Simulation summary

[r²SCAN+rVV10] Cd4ZnTe5 (I-4), neutral Zn vacancy, Zn-rich: defect formation enthalpy ΔHf = 2.72 eV
[r²SCAN+U] Y₃Fe₄GaO₁₂ (I4̄2d): calculated density = 5.27 g/cm3, energy above the convex hull of competing phases = 0 meV atom⁻¹